Q: What does r2SCAN give for LaPt₄Zn (P6̄m2)?
A: The volume is 18.5 Å³/atom.